Calculated properties

Within r2SCAN+rVV10//rev-vdW-DF2, the reaction RuO(CH3)F3* → RuOF3* + CH3* on Ru(0001) (remark: this method puts whole depositions too far uphill) is found to have a reaction energy with each species adsorbed separately of -0.55 eV.

SiCl3I* → SiCl2I* + Cl* on Ru/Si-terminated RuSi(110) with the CsCl structure was studied in optB88-vdW//rev-vdW-DF2 (remark: not checked against measurements), where its reaction energy with each species adsorbed separately equals -1.12 eV.

Within optB88-vdW//r2SCAN+rVV10, the reaction AcOH → C2H4O2* (in which the surface's Si-Si bond parts; AcOH = acetic acid) on Si(100)-(2×1), with one H on each dimer atom (1.18 nm² cell) (remark: not checked against measurements) is found to have an annealed-surface reaction energy, separated reactants to adsorbed products of -0.73 eV.

the reaction SiH4* → SiH3* + H* on Si-terminated C49-TiSi2(021) (axes a < c < b) was studied in RPBE//rev-vdW-DF2 (remark: not checked against measurements), where its reaction energy with each species adsorbed separately equals -1.04 eV.

Within ωB97M-V//r2SCAN+rVV10, the reaction O-H* + Si2H6 → O-SiH3* + SiH4 on amorphous Si2N2O slab bearing NH2 (1.7 nm⁻²), OH (3.4 nm⁻²) and NH (3.4 nm⁻²) (1.18 nm² cell) (remark: not checked against measurements; its edge-sharing tetrahedra may be unusually reactive; one patch of a glass that a learned potential made; the slab has a lower form) is found to have a reaction energy from the separated reactants to the adsorbed products of -1.41 eV, a reaction energy between isolated reactants and isolated products of -1.14 eV and a gaseous product desorption energy of 0.27 eV.

Within r2SCAN+rVV10//rev-vdW-DF2, AlCl3I* → AlCl2I* + Cl* on the Al-terminated Al3Ta(110) surface (remark: this method puts whole depositions too far uphill) is found to have a reaction energy with each species adsorbed separately of -0.89 eV.

Within r2SCAN+rVV10//rev-vdW-DF2, *CH2NH → *CHNH + *H over Rh(111) (remark: not checked against measurements; the slab's lower magnetic state isn't used) is found to have a reaction energy with each species adsorbed separately of -0.35 eV.

Within rev-vdW-DF2//r2SCAN+rVV10, the reaction O-H* + HfCl4 → O-HfCl3* + HCl on dried amorphous SiO2 with 1.4 × 10¹⁴ free OH/cm² and strained, exposed surface Si (1.45 nm² cell) (remark: not checked against measurements; one patch of a glass that a learned potential made; the slab has a lower form) is found to have a reaction energy from the separated reactants to the adsorbed products of -0.69 eV, a reaction energy between isolated reactants and isolated products of -0.29 eV and a gaseous product desorption energy of 0.40 eV.

Within RPBE//rev-vdW-DF2, the formation of TiI* and HI* from TiI2* and H* on the silicon-terminated TiSi(210) surface (indexed with b < c < a) (remark: this method puts whole depositions too far uphill) is found to have a reaction energy with each species adsorbed separately of 1.93 eV.

Within rev-vdW-DF2, the fragmentation of adsorbed SiI3CH3 into CH3 and SiI3 adspecies on Si-terminated t-MoSi2(112) (remark: not checked against measurements) is found to have a reaction energy with each species adsorbed separately of -1.22 eV.

Within r2SCAN+rVV10, the reaction [C4H10O3P]* + Mo(cht)(CO)3 → [C4H10O3P]Mo(cht)(CO)2* + CO (Mo(cht)(CO)3 = tricarbonyl(cycloheptatriene)molybdenum) at a full inhibitor layer of butylphosphonic acid (bound by BuPO3H2 → PC4H10O3* + ½ H2; 5.6 per nm²), less one molecule per cell, on clean TiN(100) surface (1.78 nm² cell) (remark: not checked against measurements; a spectator ligand has slipped on or left its metal) is found to have a reaction energy from the separated reactants to the adsorbed products of 2.54 eV and a reaction energy between isolated reactants and isolated products of 2.58 eV.

Within rev-vdW-DF2, the reaction C2H5* → CH3* + CH2* on Al-terminated Al3Ti(110) (remark: not checked against measurements) is found to have a reaction energy with each species adsorbed separately of 0.15 eV.

the reaction cyclo[CCCHCHCH]* → CHCHCHCC* on Al-terminated RuAl(100) precovered with 5.6 Cl per nm² (1.07 nm² cell) was studied in rev-vdW-DF2 (remark: not checked against measurements; the layer rearranges into a higher form than its reference, and a lower one may exist; the surface itself rearranges; the search may have missed a lower arrangement of the layer), where its reaction energy with each species adsorbed separately equals 0.83 eV.

Within RPBE//rev-vdW-DF2, the surface dissociation step CH3CH* + * → CH3C* + H* on Co/Si-terminated CoSi(100) (remark: not checked against measurements) is found to have a reaction energy with each species adsorbed separately of 0.42 eV.

*NH2 → *NH + *H over Pt(111) was studied in RPBE//rev-vdW-DF2 (remark: not checked against measurements), where its reaction energy with each species adsorbed separately equals 0.03 eV.

The reaction Si-O + HF → Si-F + H-O of one molecule with one Si-O bond in organosilicate glass (SiCOH) with CH2 as a quarter of its bridges (modelled as Si32C16O48H32) (at one 1.63 Å bond picked as typical, with the attacked Si bonded to 4 O, and the leaving O to 2 Si at an angle of 128° to the bond) was studied in r2SCAN on r2SCAN+rVV10 geometries (remark: the same calculation in r2SCAN+rVV10 missed its lab check on reaction energies; the glass is a bond-switching model), where its reaction energy ΔE referenced to the isolated molecule and the bare glass, negative if favorable equals 0.45 eV.